Calculated properties

Within DFT-PBEsol, a neutral Ga vacancy in BaCaGa2Si2 in P63/mmc (36-atom cell, from the pure elements) is found to have a defect formation enthalpy ΔH$_{f}$ of 1.57 eV.
A neutral Zr monovacancy (V$_\text{Zr}$) in Hf$_{2}$ZrC$_{3}$ in #12 (24-atom cell, from the pure elements) was studied in r²SCAN+SOC (remark: doubtful: it includes the strain energy of another functional's geometry), where its defect formation enthalpy ΔH$_{f}$ equals 9.80 eV.
A neutral O monovacancy (V$_\text{O}$) in Ti$_{4}$C$_{3}$O in #65 (32-atom cell, from the pure elements) was studied in r²SCAN+D3(BJ), where its defect formation enthalpy ΔH$_{f}$ equals 5.34 eV.
A neutral P-on-As antisite in Ta5As2P3 in P-6m2 (30-atom cell, from the pure elements) was studied in DFT-PBEsol, where its defect formation enthalpy ΔH$_{f}$ equals -0.75 eV.